Task: estimate the DFT (r2SCAN) result for MgZn2O3 (magnesium zinc oxide) (P3m1) (at 15 GPa).
Answer: volume 10.9 Å³ per atom

Q: What does mBEEF give for chalcopyrite CdSiAs2 (I-42d) (+2% biaxial strain in the (100) plane)?
A: The volume is 24.4 Å³ per atom.

Task: estimate the hybrid DFT (HSE06) result for ordered Rb0.5K1.5NaSb (P3m1).
Answer: volume 38.8 Å³ per atom

Q: What does MACE-MPA-0 (machine-learned potential) give for LaBiScAlO6 (R3)?
A: The volume is 12.5 Å³ per atom.